Simulation summary

Sn$_{2}$CGe (space group P6$_{3}$mc) / HSE / elastic Debye temperature 319.2 K